Task: estimate the r2SCAN + Landauer transport result for Ta at the Σ3 (112)[1-10] symmetric tilt grain boundary (coherent twin) in bcc Mo (substituting for Mo, 2.74 solute atoms per nm²) (remark: this method missed its lab check on pure metals' clean boundaries; the solute hardly binds there; the solute's site lies off the boundary plane; may not be converged).
Answer: segregation-induced change in GB specific resistance 0.073 fΩ m², specific resistance 0.733 fΩ m², mean electron reflection probability 46.8 % and ballistic Landauer conductance per unit area 0.6382 ×10¹⁵ S/m²

Q: What does LAK + Landauer transport give for C at the (11-21)[1-100] symmetric tilt grain boundary in hcp Ru (interstitial, 1.19 solute atoms per nm²) (remark: the same calculation in r2SCAN missed its lab check on pure metals' clean boundaries; may not be converged)?
A: The segregation-induced change in GB specific resistance is 0.077 fΩ m², the specific resistance is 0.475 fΩ m², the mean electron reflection probability is 42.7 % and the ballistic Landauer conductance per unit area is 0.8986 ×10¹⁵ S/m².

Task: estimate the r2SCAN + Landauer transport result for Ni segregated at the fcc Cu Σ5 (210)[001] symmetric tilt GB (substitutional at Cu site, 1.17 solute atoms/nm²) (remark: this method missed its lab check on pure metals' clean boundaries; the solute hardly binds there; the solute's site lies off the boundary plane).
Answer: segregation-induced change in GB specific resistance 0.016 fΩ m², specific resistance 0.158 fΩ m², mean electron reflection probability 15.5 % and ballistic Landauer conductance per unit area 0.9781 ×10¹⁵ S/m²